DFT results

With HSE06, we obtain for the neutral point defect Hg_{i} in triclinic Hg2Zn5Se2Te5 (#1) (28-atom cell) a theoretical largest Eg near the Fermi energy of 0.929 eV and a theoretical HOMO-LUMO gap of 0.929 eV.
Calculations on the orthorhombic Ta3W2Mo3(100) surface (#71) (4.8 Å film) with r2SCAN yield a DOS within ~0.2 eV of EF of 1.095 states/eV per atom.
Calculations on monoclinic Fe10GaAl5 (#5) with PBEsol yield a lattice parameter a of 10.22 angstrom, a lattice constant b of 9.123 angstrom and a c-axis lattice parameter of 4.609 angstrom.
With HSE12, we obtain for OsAl2 (I4/mmm) a theoretical lowest direct bandgap of 2.374 eV.
With r2SCAN, we obtain for the point defect Au_{Ag} in tetragonal Zr4Ag (#139) (1 in 5) a DOS within ~0.4 eV of EF of 0.954 states/eV per atom.
With PET-MAD-S 1.6 (machine-learned potential), we obtain for the (001) surface of Hf2CuGe2 (C2/m) (8.6 Å film) a surface energy per unit area of 1.81 J/m^2.
Calculations on the rhombohedral TiTa2NbMo4(11-20) surface (#166) (11.3 Å film) with HSE06 yield a work function of 4.69 eV.
With PET-OMat-S+D3(BJ) (machine-learned potential), we obtain for the neutral point defect Cd_{Mg} in orthorhombic MgCd2SnO4 (#38) (32-atom cell, from the pure elements) (remark: doubtful: a label or description may not fit the structure that was computed) a formation energy of 3.29 eV.
Calculations on Hf8Ni6CuAu (Cm) with r2SCAN yield a DOS within ~0.4 eV of EF of 0.647 states/eV per atom and an excess enthalpy over a mechanical mixture of Pm Hf4Ni3Au and Pm Hf4Ni3Cu of -0.365 meV/atom.
With HSE06, we obtain for the trigonal SrAg2SeTe(11-20) surface (#156) (4.5 Å film) a surface energy per unit area of 0.33 J/m^2.
Calculations on orthorhombic MoWCo4Ni2 (#65) with SevenNet-0 (machine-learned potential) yield a heat of formation of -0.13 eV atom⁻¹.
Calculations on the (100) surface of Fe3PdNi6 (P21/m) (12.6 Å film) with PBEsol yield a DOS within ~0.2 eV of EF of 1.008 states/eV per atom, a DOS spin polarization near EF of -70.64 % and a largest on-site spin moment of 2.962 Bohr magnetons.
Calculations on Ir2CuPd (F222) with r2SCAN yield a density of 16.79 g/cm³, a mean nearest-neighbour (NN) spacing of 2.680 angstrom, an avg. distance from Cu to its 12 NNs of 2.686 angstrom and an avg. distance from Pd to its 12 NNs of 2.686 angstrom.
Calculations on the trigonal ZrNbCAs(11-20) surface (#164) (8.4 Å film) with optB88-vdW yield a DOS within ~0.2 eV of EF of 0.365 states/eV per atom.
With PBEsol, we obtain for Ti10Mn8FeRu (I4/mmm) a bulk modulus B of 161 GPa.
Calculations on Au4Ag (I4/mmm) with PBEsol yield a DOS within ~0.4 eV of EF of 0.253 states/eV per atom.
Calculations on cubic perovskite potassium iron(II) fluoride with r2SCAN (remark: doubtful: the run may have ended in a false, metastable or unconverged electronic or spin state) yield a DOS within ~0.4 eV of EF of 0.652 states/eV per atom.
Calculations on the neutral point defect V_{Sn} in tetragonal SnSi9 (#82) (40-atom cell) with HSE06 yield a theoretical largest Eg near the Fermi energy of 0.286 eV, a theoretical HOMO-LUMO gap of 0.000 eV, a total spin moment per cell of 2 Bohr magnetons and a largest on-site spin moment of 0.145 Bohr magnetons.
With r2SCAN, we obtain for the neutral point defect In_{Hf} (14-fold site) in hexagonal Hf6PtIn2 (#189) (27-atom cell) a max. displacement of host atoms of 0.073 angstrom.
Calculations on monoclinic Ca2Cu2Ga (#15) with PET-MAD-S 1.6 (machine-learned potential) yield a bulk modulus B of 53 GPa.
With OFR2, we obtain for tetragonal Mg2TiSn (#123) a DOS within ~0.4 eV of EF of 0.631 states/eV per atom.
With r2SCANh, we obtain for hexagonal InGaO3 (P63/mmc) a theoretical largest Eg near the Fermi energy of 3.165 eV and a theoretical HOMO-LUMO gap of 3.165 eV. In experiments on InGaO3 (β-Ga2O3 type, C2/m), the band gap is 3.3 eV (approximate).
With HSE06, we obtain for Mo8P5 (Pm) a DOS within ~0.4 eV of EF of 0.411 states/eV per atom.
With LDA, we obtain for the point defect Na_{Sr} in orthorhombic BaSr2Pd (#63) (1 in 12) a DOS within ~0.4 eV of EF of 0.601 states/eV per atom.
Calculations on MgRu2Ge2 (I4/mmm) with PBEsol yield an elastic stiffness coefficient c33 of 207.0 GPa, an elastic stiffness coefficient c44 of 21.23 GPa, an isotropic Poisson ratio (VRH) of 0.387, a polycrystalline longitudinal elastic wave velocity vl of 5.032 km/s, an aggregate shear-wave velocity VS of 2.163 km/s and a θD from elastic constants of 284.2 K.
With HSE06+D3(BJ), we obtain for trigonal Hf2Sn2S5Se3 (#156) a theoretical largest Eg near the Fermi energy of 1.317 eV and a theoretical HOMO-LUMO gap of 1.317 eV.
Calculations on the neutral point defect H_{i} in monoclinic Y8P3S4 (#12) (30-atom cell, from the pure elements) with PET-MAD-S 1.6 (machine-learned potential) yield a formation energy of -0.24 eV.
With r2SCAN+rVV10, we obtain for vanadium on the Bi site in paraguanajuatite (bismuth selenide) (1 in 14) a substitution energy of -0.69 eV.
With HSE06, we obtain for the tetragonal PdNi4(100) surface (#139) (8.9 Å film) (remark: doubtful: the cells may be in different spin or electronic states, so their differences needn't come from the stated change) a magnetic moment of 0.84 μB per atom.
With PET-OMat-S (machine-learned potential), we obtain for hexagonal Sc2Co3In (#194) an average volume per atom of 15.7 A^3/atom.
With PBEsol, we obtain for the point defect Ni_{Pt} (site 2 of 3) in monoclinic Ti4CoPt3Si4 (#6) (1 in 6) a DOS within ~0.4 eV of EF of 0.586 states/eV per atom.
With PET-OMAD-S (machine-learned potential), we obtain for tetragonal K4SrCd3Bi4 (#121) a Hill shear modulus of 8.57 GPa, a VRH Young's modulus of 22.04 GPa, a max. Γ phonon freq. (computed cell) of 148.0 1/cm, an excess enthalpy over a mechanical mixture of P4/nmm KSrBi and P4/nmm KCdBi of 2.111 meV/atom, an isotropic Poisson ratio (VRH) of 0.287 and a polycrystalline longitudinal elastic wave velocity vl of 2.273 km/s.